First-principles data

[PBE+D4] rhombohedral Li2Zn [R3m, #160], (11-20) surface, 10.0 Å thin film: mean density of states in a window of roughly ±0.2 eV centred on EF = 0.364 states/eV per atom
[DFT-r2SCAN] Ga6Te3Se2S, sheet (remark: doubtful): electron affinity = 4.01 eV
[MACE-MPA-0+D3(BJ) (machine-learned potential)] monoclinic CdZn5S4TeSe [Cm, #8]: cell volume per atom = 22.1 Å³/atom
[DFT-PBE] NiCuIn [P3m1], (11-20) surface, 4.3 Å film: mean NN distance = 2.585 Å, vertical distance between the film's topmost and bottommost nuclei = 2.899 Å, shortest interatomic contact = 2.525 Å
[vdW-DF2] orthorhombic SiGe [Pmma, #51], (0 0 1) surface, hydrogen-terminated film, 22.4 Å thick (remark: doubtful: it includes the strain energy of another functional's geometry): excess energy per unit surface area vs. the bulk and free H2 molecules = 0.589 J/m2
[r²SCAN+D3(BJ)] trigonal CO2 [P3121, #152], Al_C defect, 1 of 18 replaced: calculated largest gap near EF = 6.901 eV, calculated energy separation between the highest filled and lowest empty states = 0.000 eV
[DFT (LDA)] rhombohedral GaAlAsSb [R3m, #160]: calculated band-gap energy = 0.43 eV
[WC] CoPtNi, (001) film, about 13 Å thick ({0001} on the underlying hexagonal axes), with Pd for the outermost Pt: total magnetic moment per atom = 0.97 μB/atom